DFT results

| Crystal | Symmetry | Functional | Result |
|---|---|---|---|
| Ag2 Hg1 S2 Se2 Sn1 | No. 5 | r2SCAN+rVV10 | pressure coefficient of the band gap dE_g/dP 134 meV/GPa; calculated slope of E$_g$ versus the natural logarithm of volume -5.69 eV; calculated volume deformation potential of the minimum direct band gap -5.69 eV; bulk modulus 42.3 GPa |
| Ba6Au3Zn | P21/m | DFT-r2SCAN | average Bader charge of Ba 0.96 e; average Bader charge of Au -1.50 e; average Bader charge of Zn -1.29 e |
| Au5 Ga1 Y6 | No. 71 | DFT-r2SCAN | ⟨V$_{Bader}$⟩(Y) 15.8 Å^3; ⟨V$_{Bader}$⟩(Au) 30.9 Å^3; ⟨V$_{Bader}$⟩(Ga) 27.6 Å^3 |
| Sb1 Ti6 V1 | No. 38 | DFT-r2SCAN | average volume per atom 17.5 Å³ per atom |
| F12 Hg3 Na1 Rb4 | No. 229 | DFT-r2SCAN | Rb 4p orbital occupancy per atom 6.0; occupied Rb 4p band center relative to the Fermi level -8.76 eV; Hg 5d orbital occupancy per atom 9.8; occupied Hg 5d band center relative to the Fermi level -4.64 eV; F 2p orbital occupancy per atom 5.7; occupied F 2p band center relative to the Fermi level -2.67 eV |
| Ru2HfAl | Fm-3m | DFT-r2SCAN | real part of the dielectric constant at a wavelength of 633 nm 14; ε″(633 nm) 16 |
| Br6 Cu2 K2 Pd1 | No. 12 | r2SCAN+rVV10 | E(VB) − E(VB−1) 0.02 eV |
| Mn2 S4 Sn1 | No. 10 | DFT-r2SCAN | volume magnetization μ$_{0M}$ 0.67 T; spin polarization ratio at the Fermi level 61 % |
| Hf1 O2 | No. 60 | DFT-r2SCAN | Hf 5d orbital occupancy per atom 1.6; occupied Hf 5d band centre relative to the VBM -2.98 eV; O 2p orbital occupancy per atom 5.0; occupied O 2p band centre relative to the VBM -1.95 eV |
| La5Si2Sb | I4/mcm | DFT-r2SCAN | volume magnetization μ$_{0M}$ 0.098 T; spin polarization ratio at the Fermi level 40 % |
| Ta3Nb3Pd2 | C2/m | DFT-r2SCAN | Ta–Pd nearest-neighbor distance 2.75 Å; Nb–Pd nearest-neighbor distance 2.76 Å; closest Nb–Nb contact distance 2.77 Å; closest Ta–Ta contact distance 2.79 Å |
| Mo1 Ru4 Sc3 | No. 123 | DFT-r2SCAN | ε$_2$ at 3 eV excluding the intraband (Drude) term 21; ε$_2$ at 5 eV excluding the intraband (Drude) term 13 |
| Ba6Au2Al | Immm | DFT-r2SCAN | Ba 5p orbital occupancy per atom 6.0; occupied Ba 5p band center relative to the Fermi level -14.45 eV; Au 5d orbital occupancy per atom 9.8; occupied Au 5d band center relative to the Fermi level -4.65 eV; Al 3p orbital occupancy per atom 3.3; occupied Al 3p band center relative to the Fermi level -0.77 eV |
| Hf1 Mn4 Zr1 | No. 186 | DFT-r2SCAN | closest Mn–Mn contact distance 2.53 Å; Hf–Mn nearest-neighbor distance 3.00 Å; Zr–Mn nearest-neighbor distance 3.01 Å |
| Pr21Fe8C12Bi7 | Fm-3m | DFT-r2SCAN | highest spin magnetic moment μ$_{spin}$ in any atom-centred sphere with 4f moments left out 1.84 μ_B; E(best non-AM order) − E(best AM order) -5.4 meV per magnetic atom |
| Cu1 Ge2 Pr1 | No. 63 | DFT-r2SCAN | B$_0$ 92 GPa |
| KYbP$_2$O$_7$·2H$_2$O | No. 14 | DFT-r2SCAN | magnetic moment per atom 0.06 μB per atom |
| Ir1 O6 Sc1 Y1 | No. 163 | DFT-r2SCAN | distance to the convex hull 29 meV/atom; cohesive energy E$_c$ 6.05 eV per atom; calculated density 6.12 g/cm^3; formation enthalpy with spin-orbit coupling -2.466 eV per atom |
| Ce1 O12 Rb2 W3 | No. 166 | DFT-r2SCAN | n-type DOS effective mass 22 m0; effective density of states at the conduction band edge at room temperature 2.6e+21 cm⁻³; CB1–CB2 separation 0.00 eV; m$_h$ 2.8 m0; valence band DOS mass 4.2 m0; effective valence band density of states (300 K) 2.1e+20 cm⁻³ |
| Nb6 Sn6 Y1 | No. 71 | DFT-r2SCAN | CIELAB lightness L* 75; a* 1; colour coordinate b* 4; chroma in the CIE L*a*b* colour space 4 |
| Cr1 Ir4 | No. 87 | DFT-r2SCAN | elastic tensor component C$_{11}$ 563 GPa; elastic tensor component C$_{12}$ 176 GPa; elastic tensor component C$_{13}$ 210 GPa; elastic tensor component C$_{33}$ 512 GPa; elastic tensor component C$_{44}$ 247 GPa; elastic tensor component C$_{66}$ 216 GPa |
| W2MoTe2Se4 | P3m1 | r2SCAN+rVV10 | ⟨V$_{Bader}$⟩(W) 14.6 Å^3; ⟨V$_{Bader}$⟩(Mo) 15.3 Å^3; ⟨V$_{Bader}$⟩(Te) 29.9 Å^3; ⟨V$_{Bader}$⟩(Se) 25.4 Å^3 |
| Rb3Na2GaF9 | P-3m1 | DFT-r2SCAN | plasma frequency ω$_p$ 0.63 eV; r.m.s. Fermi speed 0.89 ×10⁵ m/s; electrical resistivity times electron MFP 134 ×10⁻¹⁶ Ω m²; lowest Drude plasma frequency 0.02 eV; largest principal plasma frequency 0.77 eV; product of bulk resistivity and mean free path (ρ$_{0λ}$) along the optimal axis 89.5 ×10⁻¹⁶ Ω m² |
| B1 Ge1 Se4 | No. 88 | r2SCAN+rVV10 | formation energy -0.16 eV per atom |
| Al1 Hf1 Ir1 V1 | No. 216 | DFT-r2SCAN | magnitude of m$_s$(V) with SOC 2.42 μ_B; net spin magnetisation including spin-orbit coupling 3.00 μB per formula unit |
| Ag1 Sc1 Sn1 Te3 | No. 63 | r2SCAN+rVV10 | electron mass parallel to the b-axis 0.30 m0; electron effective mass along the a axis 0.36 m0; electron effective mass along the c axis 0.37 m0 |
| Cl6 Pd1 U1 | No. 12 | r2SCAN+rVV10 | electron effective mass m* (in-plane) 1.7 m0; n-type DOS effective mass 7.9 m0; effective density of states at the conduction band edge at room temperature 5.6e+20 cm⁻³; separation between the lowest conduction band and the next one of the same spin 0.00 eV; m$_h$ 7.0 m0; in-plane hole effective mass m*$_h$,∥ 5.1 m0 |
| Ca1 Se8 Sr3 Y3 | No. 166 | r2SCAN+rVV10 | ⟨V$_{Bader}$⟩(Sr) 19.2 Å^3; ⟨V$_{Bader}$⟩(Ca) 13.4 Å^3; ⟨V$_{Bader}$⟩(Y) 15.6 Å^3; ⟨V$_{Bader}$⟩(Se) 37.8 Å^3 |
| Al3 Ni2 Pt1 | No. 123 | DFT-r2SCAN | calculated band-gap energy 0.00 eV |
| La6NiIr3 | P21/m | DFT-r2SCAN | La–Ir nearest-neighbor distance 2.80 Å; La–Ni nearest-neighbor distance 2.90 Å |
| Na3 O4 Os1 | No. 13 | DFT-HSE06 | calculated E$_g$^dir 2.85 eV |
| Ag3 Ge1 Sr4 | No. 25 | DFT-r2SCAN | volume magnetization μ$_{0M}$ 0.014 T; spin polarization ratio at the Fermi level -12 % |